According to r2SCAN, Zr$_\text{Hf}$ (site 2 of 2) in Hf$_4$SnAsN$_2$ [P-6m2] (1 in 16) has a unit-cell edge length a of 3.342 Å, a unit cell dimension c of 13.21 Å, an average distance from the dopant site to its 3 nearest neighbors of 2.327 Å and a change in cell volume per atom of 0.316 %. According to HSEsol, the (010) face of zinc telluride (ZnTe) [Pmmn] (19.8 Å film) has an electron affinity of 3.5 eV. When ZnTe (zincblende, F-43m) is measured, the electron affinity is 3.53 eV (300 K). According to HSE12, IrPdSi [F-43m] has an electronic DOS in a window of about ±0.4 eV centered on the Fermi energy of 0.284 states/eV per atom. At the PET-OMat-S (machine-learned potential) level, Ta$_\text{U}$ in UCuSb [P6$_3$/mmc] (1 in 12) shows a substitutional energy of 1.0 eV. At the PBEsol level, a neutral Sr-on-Y antisite in Sr3Mg4Y [P4/mmm] (32-atom cell, from the pure elements) shows an E$_f$ of 0.1 eV. At the PBEsol level, Au$_2$Al [Fm-3m] shows a calculated energy band gap of 0.0 eV. Experiment gives Au2Al (phase not stated) a band gap of 0 eV (metallic, no gap). At the LDA level, the Mg$_2$La$_3$Ag (110) surface [P4/mmm] (11.0 Å film) (remark: doubtful: it includes the strain energy of another functional's geometry) shows a surface energy γ of 0.9 J/m². According to r2SCAN+D3(BJ), Zr3Pt2Se10 [C2/m] has a CBM effective mass of 0.53 m_0.